Computed values

harmonic transition-state theory on optB88-vdW//rev-vdW-DF2 run on reaction Ru(C6H6)(chd)* → Ru(C6H6)* + chd* on Ru(10-15) precovered with 5.9 O per nm², 1.69 nm² cell, chd: 1,3-cyclohexadiene (remark: the same calculation in rev-vdW-DF2 missed its lab check on clean surfaces' barriers; the barrier may be far too high, as the path may not begin at the reactant's lowest pose; the layer rearranges into a higher form than its reference, and a lower one may exist; the search may have missed a lower arrangement of the layer; no saddle was found on the path; may be too fast, as any rise to the separated fragments isn't counted) finished: log10(s_r) at 300 °C, with s_r the reactive sticking coefficient without blocking by the layer = 0.0
harmonic transition-state theory on rev-vdW-DF2 run on elementary step (CH₃)₃CNH₂* → CH₃C(CH₂)(CH₃)NH₂* + H* on EtCp-covered Mo(110) (2.3 EtCp nm⁻²), 1.75 nm² of surface per periodic cell (remark: this method missed its lab check on clean surfaces' barriers; any barrier to entering the layer is left out; may be too fast, as any rise to the separated fragments isn't counted) finished: log10(s_r) at 300 °C, with s_r the reactive sticking coefficient without blocking by the layer = -5.0